Relaxed structures from a DFT study of Ag on Zn's site in ZnSe (F-43m)

They can include metastable forms and reference structures, such as a clean host or a free molecule. Learned potentials proposed many of the starting structures, and made any amorphous part.

A periodic cell (AgSe108Zn107, charge -1), relaxed in HSE06:
216
Lattice="0 16.9995 0 -16.9995 0 0 0 0 16.9995" pbc="T T T"
Zn -11.326 0.007 0.028
Zn -14.166 2.817 0
Zn -8.488 2.845 -0.001
Zn -2.845 2.845 0.001
Zn -16.997 5.667 0
Zn -11.336 5.666 0
Zn -5.667 5.666 0
Zn -14.166 8.516 0
Zn -8.488 8.487 0.001
Zn -2.846 8.487 -0.001
Zn -5.666 11.336 0
Zn -0.008 11.325 0.027
Ag -14.168 14.164 0.002
Zn -8.516 14.166 0
Zn -2.817 14.166 0
Zn -5.667 16.997 0
Se -15.585 1.41 1.418
Se -9.889 1.443 1.421
Se -4.252 1.418 1.419
Se -12.75 4.247 1.416
Se -7.076 4.257 1.421
Se -1.417 4.252 1.418
Se -15.582 7.086 1.416
Se -9.915 7.081 1.419
Se -4.257 7.076 1.421
Se -12.747 9.923 1.418
Se -7.081 9.916 1.418
Se -1.443 9.89 1.42
Se -9.923 12.748 1.418
Se -4.247 12.75 1.416
Se -7.086 15.582 1.416
Se -1.41 15.585 1.418
Se -15.662 12.671 1.496
Se -12.672 15.661 1.494
Zn -14.138 0.007 2.841
Zn -8.501 0.002 2.836
Zn -16.992 2.826 2.826
Zn -11.331 2.831 2.836
Zn -5.665 2.832 2.835
Zn -14.166 5.667 2.831
Zn -8.501 5.668 2.835
Zn -2.832 5.665 2.835
Zn -11.34 8.507 2.826
Zn -5.668 8.501 2.835
Zn -0.002 8.501 2.836
Zn -14.194 11.325 2.841
Zn -8.507 11.34 2.826
Zn -2.831 11.331 2.836
Zn -0.008 14.139 2.841
Zn -11.326 14.194 2.84
Zn -5.666 14.166 2.831
Zn -2.826 16.992 2.826
Se -1.416 1.416 4.249
Se -9.917 9.917 4.249
Se -12.747 12.748 4.243
Se -15.585 15.585 4.243
Se -12.745 1.444 4.277
Se -7.079 1.42 4.254
Se -4.25 4.25 4.252
Se -15.585 4.252 4.251
Se -9.912 4.253 4.254
Se -12.747 7.081 4.251
Se -7.083 7.084 4.252
Se -1.42 7.08 4.253
Se -15.587 9.89 4.277
Se -4.253 9.913 4.253
Se -7.081 12.748 4.251
Se -1.443 12.746 4.277
Se -9.889 15.587 4.277
Se -4.252 15.585 4.251
Zn -14.166 14.166 5.65
Zn -11.331 0.002 5.665
Zn -5.665 0.001 5.665
Zn -14.167 2.845 5.679
Zn -8.499 2.834 5.667
Zn -2.831 2.831 5.664
Zn -11.332 5.668 5.665
Zn -5.667 5.667 5.666
Zn -0.001 5.665 5.665
Zn -14.166 8.487 5.679
Zn -8.503 8.502 5.664
Zn -2.834 8.499 5.667
Zn -11.34 11.34 5.659
Zn -5.668 11.331 5.665
Zn -0.002 11.331 5.665
Zn -8.488 14.165 5.679
Zn -2.846 14.167 5.679
Zn -16.993 16.992 5.659
Se -15.585 1.418 7.085
Se -9.913 1.42 7.087
Se -4.25 1.419 7.083
Se -1.419 4.25 7.083
Se -12.745 4.257 7.09
Se -7.082 4.251 7.084
Se -15.587 7.076 7.09
Se -9.914 7.083 7.083
Se -4.251 7.082 7.084
Se -12.747 9.915 7.085
Se -7.083 9.914 7.083
Se -1.42 9.913 7.086
Se -9.915 12.748 7.085
Se -4.257 12.745 7.09
Se -15.582 12.75 7.08
Se -12.75 15.582 7.08
Se -7.076 15.587 7.09
Se -1.417 15.585 7.085
Zn -8.501 0.001 8.501
Zn -2.832 0.001 8.498
Zn -11.332 2.832 8.501
Zn -5.667 2.833 8.5
Zn -0.002 2.832 8.498
Zn -14.166 5.666 8.5
Zn -8.5 5.666 8.5
Zn -2.833 5.667 8.5
Zn -11.332 8.501 8.498
Zn -5.667 8.5 8.5
Zn -0.001 8.501 8.501
Zn -14.166 11.336 8.5
Zn -8.501 11.331 8.498
Zn -2.832 11.331 8.501
Zn -16.997 14.166 8.5
Zn -11.336 14.166 8.5
Zn -5.667 14.166 8.5
Zn -14.166 16.997 8.5
Se -12.748 1.418 9.914
Se -7.083 1.419 9.916
Se -1.42 1.42 9.913
Se -9.914 4.25 9.917
Se -15.587 4.257 9.909
Se -4.251 4.251 9.915
Se -12.745 7.076 9.909
Se -7.082 7.082 9.915
Se -1.419 7.084 9.916
Se -15.585 9.916 9.914
Se -9.913 9.913 9.913
Se -4.25 9.914 9.916
Se -7.076 12.745 9.909
Se -1.417 12.748 9.914
Se -12.75 12.75 9.919
Se -15.582 15.582 9.919
Se -9.915 15.585 9.914
Se -4.257 15.587 9.909
Zn -5.668 0.001 11.334
Zn -0.002 0.002 11.335
Zn -14.166 2.845 11.321
Zn -8.503 2.83 11.336
Zn -2.834 2.834 11.332
Zn -11.332 5.665 11.334
Zn -5.667 5.666 11.333
Zn -0.002 5.668 11.334
Zn -14.167 8.488 11.321
Zn -8.499 8.499 11.332
Zn -2.831 8.502 11.336
Zn -16.992 11.34 11.34
Zn -11.331 11.33 11.335
Zn -5.665 11.331 11.334
Zn -14.166 14.166 11.35
Zn -8.488 14.167 11.321
Zn -2.845 14.165 11.321
Zn -11.34 16.992 11.34
Se -15.587 1.443 12.723
Se -9.917 1.416 12.75
Se -4.253 1.42 12.746
Se -7.083 4.25 12.747
Se -12.748 4.252 12.749
Se -1.42 4.253 12.746
Se -15.585 7.081 12.749
Se -9.913 7.08 12.746
Se -4.25 7.083 12.747
Se -12.745 9.889 12.723
Se -7.079 9.913 12.746
Se -1.416 9.917 12.75
Se -9.89 12.746 12.723
Se -4.252 12.748 12.749
Se -7.081 15.585 12.749
Se -1.443 15.587 12.723
Se -15.585 12.748 12.756
Se -12.748 15.585 12.756
Zn -14.194 0.007 14.159
Zn -2.832 0.002 14.164
Zn -11.34 2.826 14.173
Zn -5.668 2.832 14.165
Zn -0.003 2.832 14.164
Zn -14.166 5.666 14.169
Zn -8.501 5.665 14.165
Zn -2.832 5.668 14.165
Zn -16.992 8.507 14.173
Zn -11.331 8.501 14.164
Zn -5.665 8.501 14.165
Zn -14.138 11.326 14.159
Zn -8.501 11.33 14.164
Zn -2.826 11.34 14.173
Zn -11.326 14.138 14.159
Zn -5.667 14.166 14.169
Zn -0.007 14.194 14.159
Zn -8.507 16.992 14.173
Se -12.672 12.672 15.505
Se -15.66 15.661 15.505
Se -12.748 1.41 15.581
Se -7.081 1.418 15.581
Se -1.443 1.444 15.579
Se -15.582 4.247 15.583
Se -9.915 4.252 15.581
Se -4.257 4.257 15.578
Se -12.75 7.086 15.583
Se -7.076 7.076 15.578
Se -1.417 7.081 15.581
Se -15.584 9.923 15.581
Se -9.889 9.889 15.579
Se -4.252 9.915 15.581
Se -1.41 12.748 15.581
Se -7.086 12.75 15.583
Se -9.923 15.585 15.581
Se -4.247 15.582 15.583
Zn -0.007 0.007 16.971
Zn -11.326 11.326 16.971

A periodic cell (AgSe108Zn107, net moment 1 μB), relaxed in HSE06:
216
Lattice="0 16.9995 0 -16.9995 0 0 0 0 16.9995" pbc="T T T"
Zn -5.664 0.003 0.005
Zn -8.498 2.835 -0.001
Zn -2.886 2.88 0.003
Zn -5.687 5.688 0.007
Zn -14.164 8.503 -0.001
Zn -8.502 8.497 0.002
Zn -2.835 8.503 0.002
Zn -16.997 11.335 0.004
Zn -11.311 11.312 0.005
Zn -5.682 11.318 0.001
Zn -2.856 14.139 0.029
Zn -8.498 14.166 0.001
Se -9.914 1.416 1.415
Se -4.254 1.422 1.424
Se -15.514 1.504 1.436
Se -12.733 4.268 1.417
Se -7.087 4.253 1.421
Se -1.43 4.268 1.415
Se -15.584 7.088 1.416
Se -9.915 7.084 1.421
Se -4.256 7.091 1.42
Se -12.746 9.913 1.42
Se -7.093 9.908 1.423
Se -1.418 9.917 1.419
Se -15.578 12.745 1.421
Se -9.911 12.746 1.42
Se -4.28 12.72 1.429
Se -12.74 15.571 1.41
Se -7.082 15.582 1.419
Se -1.49 15.511 1.485
Zn -8.497 -0.001 2.834
Zn -11.331 2.83 2.828
Zn -5.671 2.833 2.836
Zn -0.033 2.844 2.828
Zn -14.17 5.671 2.829
Zn -8.503 5.664 2.837
Zn -2.842 5.678 2.841
Zn -11.335 8.497 2.837
Zn -5.672 8.5 2.841
Zn -0.002 8.503 2.835
Zn -14.168 11.33 2.835
Zn -8.501 11.33 2.84
Zn -2.84 11.326 2.842
Zn -0.03 14.138 2.837
Zn -11.328 14.161 2.837
Zn -5.673 14.16 2.841
Zn -14.169 16.969 2.817
Zn -2.86 16.97 2.84
Se -12.76 1.413 4.236
Se -1.426 1.409 4.238
Se -15.587 4.248 4.243
Se -15.594 15.575 4.236
Se -7.087 1.417 4.255
Se -9.922 4.246 4.251
Se -4.252 4.251 4.252
Se -12.752 7.079 4.251
Se -7.088 7.08 4.255
Se -1.418 7.088 4.255
Se -15.582 9.913 4.255
Se -9.92 9.913 4.254
Se -4.256 9.911 4.26
Se -12.75 12.749 4.251
Se -7.09 12.745 4.26
Se -1.425 12.723 4.275
Se -9.915 15.583 4.252
Se -4.277 15.576 4.275
Zn -5.679 0.001 5.681
Zn -0.003 -0.001 5.655
Zn -14.175 2.826 5.662
Zn -8.503 2.832 5.668
Zn -2.833 2.828 5.661
Zn -11.336 5.664 5.667
Zn -5.669 5.665 5.67
Zn -0.007 5.665 5.667
Zn -14.167 8.497 5.668
Zn -8.502 8.499 5.67
Zn -2.837 8.5 5.675
Zn -11.335 11.332 5.668
Zn -5.668 11.333 5.675
Zn 0 11.321 5.681
Zn -14.173 14.168 5.659
Zn -8.501 14.165 5.673
Zn -2.838 14.162 5.669
Zn -11.339 16.994 5.662
Se -15.588 1.412 7.08
Se -9.924 1.416 7.08
Se -4.248 1.416 7.085
Se -12.755 4.244 7.076
Se -7.086 4.247 7.084
Se -1.417 4.245 7.082
Se -15.583 7.078 7.081
Se -9.919 7.08 7.082
Se -4.253 7.08 7.087
Se -12.751 9.914 7.083
Se -7.085 9.915 7.087
Se -1.42 9.913 7.095
Se -9.919 12.748 7.085
Se -4.252 12.749 7.092
Se -15.583 12.753 7.084
Se -12.755 15.583 7.08
Se -7.088 15.58 7.094
Se -1.416 15.584 7.08
Zn -14.17 -0.001 8.502
Zn -8.501 0.001 8.499
Zn -2.829 0 8.501
Zn -11.339 2.831 8.498
Zn -5.664 2.833 8.498
Zn -0.001 2.83 8.502
Zn -14.168 5.66 8.498
Zn -8.501 5.666 8.499
Zn -2.834 5.664 8.499
Zn -11.333 8.499 8.498
Zn -5.666 8.501 8.502
Zn 0.001 8.497 8.499
Zn -14.166 11.336 8.497
Zn -8.499 11.334 8.502
Zn -2.832 11.339 8.509
Zn -11.335 14.167 8.497
Zn -5.662 14.169 8.509
Zn 0 14.171 8.501
Se -12.752 1.418 9.916
Se -7.08 1.417 9.915
Se -1.414 1.415 9.922
Se -15.582 4.247 9.916
Se -9.919 4.248 9.91
Se -4.25 4.249 9.916
Se -12.75 7.08 9.91
Se -7.084 7.083 9.914
Se -1.419 7.088 9.91
Se -15.581 9.917 9.911
Se -9.916 9.915 9.913
Se -4.25 9.919 9.918
Se -12.748 12.749 9.913
Se -7.08 12.75 9.918
Se -1.415 12.758 9.924
Se -15.584 15.585 9.922
Se -9.911 15.581 9.909
Se -4.241 15.585 9.925
Zn -16.994 0.005 11.348
Zn -11.32 0.003 11.32
Zn -5.663 0.001 11.336
Zn -14.169 2.83 11.339
Zn -8.498 2.835 11.327
Zn -2.832 2.835 11.334
Zn -16.995 5.679 11.32
Zn -11.332 5.666 11.328
Zn -5.666 5.668 11.33
Zn -14.163 8.501 11.325
Zn -8.498 8.501 11.331
Zn -2.832 8.504 11.332
Zn -11.33 11.334 11.329
Zn -5.661 11.338 11.337
Zn 0.002 11.332 11.331
Zn -14.163 14.166 11.333
Zn -8.495 14.168 11.332
Zn -2.821 14.178 11.352
Se -9.91 1.418 12.743
Se -12.747 4.253 12.746
Se -7.084 4.252 12.743
Se -1.421 4.276 12.73
Se -15.581 7.091 12.742
Se -9.915 7.082 12.743
Se -4.252 7.089 12.744
Se -12.745 9.913 12.741
Se -7.08 9.919 12.746
Se -1.416 9.92 12.75
Se -15.576 12.743 12.746
Se -9.909 12.747 12.743
Se -12.722 15.577 12.726
Se -15.578 1.419 12.764
Se -4.247 1.421 12.756
Se -4.244 12.755 12.755
Se -7.079 15.585 12.751
Se -1.403 15.592 12.779
Zn -0.004 2.865 14.15
Zn -8.498 0.001 14.166
Zn -2.824 0.012 14.194
Zn -11.323 2.838 14.157
Zn -5.672 2.838 14.166
Zn -14.159 5.68 14.156
Zn -8.498 5.669 14.16
Zn -2.837 5.675 14.163
Zn -11.328 8.502 14.16
Zn -5.665 8.504 14.164
Zn 0.001 8.503 14.165
Zn -14.16 11.326 14.163
Zn -8.494 11.335 14.163
Zn -2.827 11.338 14.173
Zn -16.978 14.163 14.187
Zn -11.325 14.161 14.161
Zn -5.66 14.173 14.173
Zn -14.138 16.984 14.151
Se -15.464 15.515 15.545
Se -12.735 1.42 15.571
Se -7.082 1.417 15.584
Se -1.477 1.545 15.554
Se -15.578 4.271 15.572
Se -9.911 4.253 15.579
Se -4.285 4.288 15.575
Se -12.745 7.09 15.579
Se -7.091 7.093 15.577
Se -1.419 7.088 15.581
Se -15.581 9.917 15.582
Se -9.904 9.908 15.576
Se -4.25 9.918 15.582
Se -12.71 12.711 15.573
Se -7.081 12.751 15.582
Se -1.415 12.754 15.593
Se -9.914 15.581 15.581
Se -4.242 15.583 15.596
Zn -11.33 0 16.996
Zn -14.128 2.874 16.962
Zn -11.321 5.679 16.99
Zn -0.001 5.673 16.997
Zn -14.125 14.113 16.991
Ag -0.007 16.992 16.974

A periodic cell (AgSe108Zn107, charge -1), relaxed in HSE06:
216
Lattice="0 16.9995 0 -16.9995 0 0 0 0 16.9995" pbc="T T T"
Zn -11.349 0 0
Zn -5.65 0.001 0
Ag -0.003 -0.001 0.004
Zn -14.159 2.841 0.028
Zn -8.5 2.831 0
Zn -11.321 5.679 0
Zn -5.679 5.679 0.001
Zn 0 5.651 0
Zn -14.169 8.5 0
Zn -8.5 8.5 0
Zn -2.831 8.5 0
Zn -11.321 11.322 0.001
Zn -5.679 11.321 -0.001
Zn 0 11.35 0
Zn -8.5 14.17 0
Zn -2.841 14.159 0.027
Se -9.919 1.417 1.416
Se -4.243 1.419 1.418
Se -1.418 4.244 1.419
Se -12.723 4.277 1.421
Se -7.085 4.252 1.419
Se -15.583 7.081 1.416
Se -9.909 7.091 1.421
Se -4.251 7.086 1.419
Se -12.749 9.915 1.419
Se -7.09 9.91 1.421
Se -1.416 9.92 1.416
Se -9.914 12.749 1.419
Se -4.277 12.723 1.421
Se -15.581 12.757 1.418
Se -12.756 15.582 1.419
Se -7.08 15.584 1.416
Se -15.505 1.495 1.495
Se -1.496 15.504 1.496
Zn -14.159 0.029 2.841
Zn -8.5 0.001 2.831
Zn -16.971 2.841 2.841
Zn -11.335 2.836 2.836
Zn -5.659 2.827 2.826
Zn -14.164 5.665 2.836
Zn -8.498 5.666 2.835
Zn -2.826 5.66 2.826
Zn -11.334 8.502 2.835
Zn -5.665 8.499 2.835
Zn 0 8.5 2.831
Zn -14.173 11.341 2.826
Zn -8.501 11.335 2.835
Zn -2.836 11.335 2.836
Zn -11.34 14.174 2.826
Zn -5.665 14.164 2.836
Zn -0.027 14.159 2.841
Zn -2.841 16.973 2.841
Se -1.418 1.419 4.243
Se -4.249 4.25 4.25
Se -12.75 12.751 4.25
Se -15.581 15.582 4.244
Se -12.722 1.421 4.277
Se -7.085 1.419 4.251
Se -15.579 4.277 4.277
Se -9.913 4.254 4.254
Se -12.746 7.087 4.254
Se -7.083 7.084 4.252
Se -1.418 7.086 4.251
Se -15.581 9.915 4.251
Se -9.916 9.917 4.252
Se -4.253 9.914 4.254
Se -7.086 12.747 4.254
Se -1.42 12.723 4.277
Se -9.914 15.582 4.251
Se -4.277 15.58 4.277
Zn -11.321 0 5.679
Zn -5.679 0.001 5.679
Zn 0 0.001 5.65
Zn -14.164 2.836 5.665
Zn -8.498 2.835 5.666
Zn -2.826 2.827 5.659
Zn -11.332 5.668 5.667
Zn -5.664 5.664 5.664
Zn -0.001 5.679 5.679
Zn -14.165 8.502 5.666
Zn -8.5 8.5 5.666
Zn -2.835 8.499 5.665
Zn -11.336 11.336 5.664
Zn -5.667 11.333 5.667
Zn 0.001 11.321 5.679
Zn -14.173 14.174 5.659
Zn -8.501 14.165 5.665
Zn -2.836 14.164 5.665
Se -15.583 1.417 7.081
Se -9.909 1.422 7.09
Se -4.251 1.419 7.085
Se -12.746 4.254 7.087
Se -7.083 4.253 7.083
Se -1.419 4.252 7.085
Se -15.578 7.091 7.09
Se -9.915 7.085 7.084
Se -4.252 7.084 7.083
Se -12.747 9.917 7.083
Se -7.084 9.916 7.084
Se -1.421 9.91 7.09
Se -15.581 12.749 7.085
Se -9.916 12.748 7.083
Se -4.253 12.747 7.087
Se -12.748 15.582 7.085
Se -7.09 15.579 7.09
Se -1.416 15.584 7.08
Zn -14.169 0.001 8.5
Zn -8.5 0 8.5
Zn -2.831 0.001 8.5
Zn -11.334 2.835 8.501
Zn -5.665 2.835 8.499
Zn 0 2.831 8.5
Zn -14.165 5.666 8.501
Zn -8.5 5.667 8.5
Zn -2.835 5.666 8.499
Zn -11.333 8.5 8.5
Zn -5.666 8.5 8.5
Zn 0 8.5 8.5
Zn -14.165 11.335 8.499
Zn -8.5 11.334 8.5
Zn -2.835 11.335 8.501
Zn -11.334 14.165 8.499
Zn -5.665 14.165 8.501
Zn 0 14.169 8.5
Se -12.748 1.419 9.915
Se -7.09 1.422 9.909
Se -1.416 1.417 9.919
Se -15.581 4.252 9.915
Se -9.916 4.253 9.917
Se -4.254 4.254 9.913
Se -12.747 7.084 9.917
Se -7.084 7.085 9.915
Se -1.421 7.091 9.909
Se -15.578 9.91 9.909
Se -9.915 9.916 9.915
Se -4.252 9.917 9.917
Se -12.746 12.747 9.913
Se -7.083 12.748 9.917
Se -1.418 12.749 9.914
Se -15.583 15.584 9.919
Se -9.909 15.579 9.909
Se -4.251 15.582 9.914
Zn -11.321 0.001 11.321
Zn -5.679 0 11.321
Zn 0 0 11.35
Zn -14.173 2.827 11.34
Zn -8.501 2.835 11.334
Zn -2.836 2.836 11.335
Zn -11.336 5.664 11.336
Zn -5.667 5.668 11.333
Zn 0.001 5.679 11.321
Zn -14.165 8.499 11.334
Zn -8.5 8.5 11.333
Zn -2.835 8.502 11.334
Zn -11.332 11.333 11.333
Zn -5.664 11.336 11.336
Zn -0.001 11.321 11.321
Zn -14.164 14.164 11.335
Zn -8.498 14.165 11.334
Zn -2.826 14.174 11.34
Se -9.914 1.419 12.749
Se -4.277 1.421 12.723
Se -7.087 4.254 12.746
Se -1.421 4.277 12.723
Se -15.581 7.086 12.749
Se -9.916 7.084 12.747
Se -4.254 7.087 12.746
Se -12.746 9.914 12.746
Se -7.083 9.917 12.747
Se -1.419 9.915 12.749
Se -15.579 12.724 12.723
Se -9.913 12.747 12.746
Se -4.25 12.751 12.75
Se -12.723 15.58 12.723
Se -7.085 15.582 12.749
Se -15.581 1.419 12.756
Se -12.75 4.25 12.75
Se -1.419 15.582 12.756
Zn -8.5 0.001 14.169
Zn -2.841 0.029 14.159
Zn -11.34 2.827 14.173
Zn -5.665 2.836 14.164
Zn -0.028 2.841 14.159
Zn -14.173 5.66 14.174
Zn -8.501 5.666 14.165
Zn -2.836 5.665 14.164
Zn -11.334 8.499 14.165
Zn -5.665 8.502 14.165
Zn 0 8.5 14.169
Zn -14.164 11.335 14.164
Zn -8.498 11.335 14.165
Zn -2.826 11.341 14.173
Zn -16.971 14.16 14.159
Zn -11.335 14.164 14.164
Zn -5.659 14.174 14.174
Zn -14.159 16.972 14.159
Se -1.494 1.495 15.505
Se -15.506 15.507 15.506
Se -12.756 1.419 15.581
Se -7.08 1.417 15.583
Se -15.581 4.244 15.581
Se -9.914 4.252 15.581
Se -4.277 4.277 15.579
Se -12.749 7.086 15.581
Se -7.09 7.091 15.578
Se -1.416 7.081 15.583
Se -15.583 9.92 15.584
Se -9.909 9.91 15.578
Se -4.251 9.915 15.581
Se -12.723 12.724 15.579
Se -7.085 12.749 15.581
Se -1.418 12.757 15.581
Se -9.919 15.584 15.583
Se -4.243 15.582 15.581
Zn -2.84 2.841 16.971
Zn -14.159 14.16 16.971
